formula; space group; case; theory; H binding energy (one added atom) [eV]; volume change on inserting one H atom [Å^3]; change in total magnetization of the cell upon insertion of one H atom [μB]
CdNaKTe2; P3m1; interstitial H (H_i); r²SCAN+rVV10; -1.40; 11.2; 1